We ran GGA-PBEsol on In substituting for Bi (next to 8 Bi and 4 Sr) in SrCaBi6 (P4/mmm) (1 in 24) (remark: doubtful) and found that its density of states within about 0.4 eV of the Fermi energy is 0.498 states/eV per atom.
We ran r²SCAN+rVV10 on Rh substituting for Se in beta-GaSe (P63/mmc) (1 in 16) (remark: doubtful: it includes the strain energy of another functional's geometry) and found that its substitutional energy is 3.04 eV.
We ran GGA-PBEsol on tetragonal Hf2IrRhCo2Ga2 (P-4m2) and found that its density of states within about 0.4 eV of the Fermi energy is 0.532 states/eV per atom, its spin polarisation near the Fermi level is 16.06 %, its largest single-site spin moment (m_max) is 0.872 μ_B and its HfRhCoGa–HfIrCoGa mixing energy (F-43m endmembers as reference) is -0.437 meV atom⁻¹.
We ran GGA-PBEsol on hexagonal intermetallic CaCu2Al (P63/mmc) and found that its wavenumber of the lowest-lying optical phonon at the Brillouin zone centre (negative if imaginary) is 56.13 cm^-1.
When a (11-20)-oriented surface of rhombohedral intermetallic Fe2CoNi (R3m) (7.4 Å thick film) is calculated with HSE (remark: doubtful: the cells may differ in a second way, such as a distortion that only some of them made, so their differences needn't come from the stated change), the density of states within about 0.2 eV of the Fermi energy is 0.217 states/eV per atom and the spin polarisation near the Fermi level is 9.89 %.
When orthorhombic intermetallic Ti3Ru (Cmcm) is calculated with r²SCAN, the a-axis length is 6.457 Å, the lattice parameter b is 8.968 Å, the lattice constant c is 4.307 Å, the crystallographic density D_x is 6.516 g/cc, the mean nearest-neighbor separation is 2.641 Å and the shortest nearest-neighbor distance is 2.627 Å.
We ran HSE on a (100)-oriented surface of tetragonal intermetallic FePtPdNi (I-4m2) (3.8 Å thick film) and found that its calculated energy band gap is 0.00 eV.
When substitutional Ga on the C site (Ga_C) in rhombohedral B6C (R-3m) (1 of 8 replaced) is calculated with DFT-LDA (remark: doubtful: it includes the strain energy of another functional's geometry), the substitutional energy is 0.29 eV.
When the (110) surface of CaC4O4 (I41/amd) (7.3 Å film) is calculated with HISS, the calculated minimum direct band gap is 5.835 eV.
When the (10-10) surface of Zn3S2Te (P63mc) (3.4 Å film) is calculated with r²SCAN+D3(BJ)+SOC (remark: doubtful: it includes the strain energy of another functional's geometry), the surface energy γ is 0.60 J/m².
We ran HSE on tetragonal intermetallic RhAg3Zn4 (P4/mmm) and found that its density of states within about 0.4 eV of the Fermi energy is 0.208 states/eV per atom.
We ran vdW-DF2 on tetragonal intermetallic Ti8Nb (I4/mmm) and found that its density of states within about 0.2 eV of the Fermi energy is 1.708 states/eV per atom.
When tetragonal intermetallic BaGa (I4/mmm) is calculated with r²SCAN, the ΔH_f is -0.45 eV per atom.
When a neutral Te interstitial in Y2TeS (P63/mmc) (32-atom cell) is calculated with TM, the density of states within about 0.4 eV of the Fermi energy is 0.332 states/eV per atom.
When a (100)-oriented surface of tetragonal intermetallic Y3Pd2 (P4/mbm) (7.7 Å thick film) is calculated with r²SCAN+D3(BJ), the electron work function is 3.23 eV.
We ran DFT-LDA on tetragonal intermetallic Hf2In4Ga (P4/mbm) and found that its density of states within about 0.4 eV of the Fermi energy is 0.479 states/eV per atom.